compound  space group  system  functional  calculated band-gap energy [eV]
lithium scandium copper oxide LiScCu2O4  P4/mmm  -  DFT (PBE)  0.00
Cs2TlFeF6  Fm-3m  +1.12% shear strain between [110] and [001]  DFT (PBE)  0.68